Calculated properties

polar o-phase (Pca21) HfO2 (011) film with 8 layers of metal ions and vacuum on both sides, polar axis c, with 1 H2O taken up on each face per 37 Å² cell; one-shot HSE06 on r2SCAN+rVV10 orbitals and geometries (remark: the same calculation in r2SCAN+rVV10 missed its lab check; includes the effect of the field from its faces' net charge; rough, as the bare film leaves this phase); mean H2O uptake energy per molecule, relative to the adsorbate-free film (negative if downhill): -0.925 eV
reaction Ru(cymene)* + O* → Ru(cyclo[C(C(CH3)2)CHCHC(CH3)CHCH])* + OH* on Ru(10-11), cymene: p-cymene; rev-vdW-DF2 (remark: this method missed its lab check; the barrier may be too low, as DFT didn't follow the whole path); barrier height from the separately adsorbed reactants: 1.47 eV
the reaction Al(N(CH3)2)(EtCp)* → Al(N(CH3)2)* + (EtCp)* on Al/Ni-terminated NiAl(110); rev-vdW-DF2 (remark: this method puts whole depositions too far uphill); reaction energy relative to isolated adsorbed species, without coadsorbate interactions: 0.69 eV
interstitial H at the (101) twin boundary in C54 TiSi2, one solute atom per 0.80 nm², with a the shortest axis and c the longest; DFT (r2SCAN) (remark: not checked against measurements; the host has moments that may be an artifact); effect of solute on work of separation, per solute atom, Rice-Wang (positive = cohesion-enhancing, negative = embrittling), ground-state solute site on either fracture surface: -1.07 eV; Δ(2γ_int), solute at its most stable site on either fracture surface: -0.21 J m-2; FS segregation energy of the solute from an interstitial site in bulk TiSi2, minimum-energy site on either fracture surface (negative = bound): -0.97 eV
OH-terminated amorphous SiO2 (4.1 OH nm⁻²), inhibitor layer of 1-hexyne (bound by BuCCH + H* → C6H11*), 1.45 nm² cell; r2SCAN+rVV10 (remark: this method missed its lab check on layers' densities and losses; one patch of a glass that a learned potential made; the slab has a lower form; this layer may not form); coverage-dependent reaction energy per added molecule (0 to 0.7 molecules per nm²): -1.94 eV; coverage-dependent reaction energy per added molecule (0.7 to 1.4 molecules per nm²): -1.58 eV; coverage-dependent reaction energy per added molecule (1.4 to 2.1 molecules per nm²): -1.77 eV; coverage-dependent reaction energy per added molecule (2.1 to 2.8 molecules per nm²): -1.67 eV; coverage-dependent reaction energy per added molecule (2.8 to 3.4 molecules per nm²): -1.56 eV; coverage-dependent reaction energy per added molecule (3.4 to 4.1 molecules per nm²): -1.07 eV
dissociation of adsorbed CHCHCCCH into adsorbed CHCHCCC and H on the Ni/Si-terminated NiSi(111) surface; rev-vdW-DF2 (remark: this method missed its lab check); barrier height from the adsorbed reactant to the transition state: 1.98 eV
Al3Zr (space group I4/mmm, #139), stoichiometric crystal, D023 structure; PBEsol + transition-state theory with r2SCAN vibrations (remark: the same calculation in r2SCAN missed its lab check on diffusion in compounds; a lower path may exist); E_a(Zr, ⊥ c, 300 °C) for net transport, non-tracer: 4.31 eV; log10 of the mass-transport (not tracer) diffusion coefficient of Zr in cm²/s at 100 °C in the basal plane: -59.2; log10 of the mass-transport (not tracer) diffusion coefficient of Zr in cm²/s at 300 °C in the basal plane: -38.9; log10 of the mass-transport (not tracer) diffusion coefficient of Zr in cm²/s at 400 °C in the basal plane: -33.3
gaseous W(O)Me, name: methyloxotungsten; CCSD(T)//ωB97X-D3(BJ) (remark: not checked against measurements); first vertical ionization energy: 7.93 eV; IE_ad: 7.49 eV; vertical electron affinity: 1.37 eV; EA (adiabatic): 1.42 eV; anion VDE: 1.41 eV
bare Cu(111), reaction Hacac → acac* + H* (by O-H scission; Hacac = acetylacetone (enol)), 0.88 nm² cell; optB88-vdW//r2SCAN+rVV10 (remark: r2SCAN+rVV10 missed its lab check on barriers); E_TS − E_IS, with the adsorbed state as initial state (IS): 1.11 eV; apparent activation energy relative to the separated reactants: 0.42 eV
OH-terminated amorphous Al2O3 (7.2 OH nm⁻²), reaction O-H* + MoO2Cl2 → O-MoO2Cl* + HCl at a full inhibitor layer of bis(dimethylamino)dimethylsilane (bound by SiMe2(NMe2)2 + H* → SiC4H12N* + C2H7N; 1.8 per nm²), less one molecule per cell,, 1.11 nm² cell, gas at 10 Pa; transition-state theory on rev-vdW-DF2//r2SCAN+rVV10 (remark: not checked against measurements; one patch of a glass that a learned potential made; the slab has a lower form; with estimated vibrations); lg(r_net / s⁻¹) per site, competing pathways excluded, T = 250 °C: 4.2; lg(r_net / s⁻¹) per site, competing pathways excluded, T = 400 °C: 3.7; lg(r_net / s⁻¹) per site, competing pathways excluded, T = 550 °C: 3.0
Langmuir–Hinshelwood step H2* + O* → OH* + H* on Si-terminated tetragonal MoSi2(112); r2SCAN+rVV10//rev-vdW-DF2 (remark: the same calculation in rev-vdW-DF2 missed its lab check; the surface itself rearranges); barrier height from the separately adsorbed reactants: 0.68 eV
HfZrO4 (space group Pc), Y on Zr's site, an ordered alloy, in its lowest form at each charge; DFT (r2SCAN) (remark: not checked against measurements); ΔV_rel (q = -1, E_F = E_V): 6.6 Å3; relaxation volume for q = -1, E_F at the CBM: 4.5 Å3; formation energy shift per percent of tensile biaxial (001) strain, q = -1, at E_F = E_V: -107 meV/%; strain sensitivity of the charged-state formation energy at the VBM, q = -1, uniaxial tensile stress along [100], signed per unit tensile strain: -5 meV/%